With HISS, we obtain for cubic SnCoGe (F-43m, No. 216) an electronic DOS in a window of about ±0.4 eV centered on the Fermi energy of 0.357 states/eV per atom. Calculations on a neutral Ta vacancy in tetragonal Ta₂WSi₂ (P4/mbm, No. 127) (30-atom cell) with DFT-PBEsol yield an electronic DOS in a window of about ±0.4 eV centered on the Fermi energy of 0.500 states/eV per atom. Calculations on La substituting for Sc in ScAgZn2 (Fm-3m) (1 in 8) with DFT-PBEsol yield an electronic DOS in a window of about ±0.4 eV centered on the Fermi energy of 0.399 states/eV per atom. Calculations on a neutral Al vacancy (site 1 of 3) in triclinic CaAl₃Ge (P1, No. 1) (25-atom cell) with DFT-r2SCAN yield an electronic DOS in a window of about ±0.4 eV centered on the Fermi energy of 0.370 states/eV per atom. With DFT-PBEsol, we obtain for SrCa7 (Fm-3m) an electronic DOS in a window of about ±0.4 eV centered on the Fermi energy of 1.223 states/eV per atom. With DFT-r2SCAN, we obtain for tetragonal Fe₆GaGe (P4/mmm, No. 123) an electronic DOS in a window of about ±0.4 eV centered on the Fermi energy of 0.461 states/eV per atom, a spin polarization ratio near the Fermi energy of -10.99 % and a maximum spin magnetic moment on a single atom of 2.618 Bohr magnetons. Calculations on Y substituting for Ba in Ba6IrPt2 (R-3) (1 in 24) with DFT-PBEsol yield an electronic DOS in a window of about ±0.4 eV centered on the Fermi energy of 0.660 states/eV per atom. With DFT (LDA), we obtain for a P-for-Te substitution in rhombohedral LaYBiTe (R3m, No. 160) (1 in 7) an electronic DOS in a window of about ±0.4 eV centered on the Fermi energy of 0.376 states/eV per atom.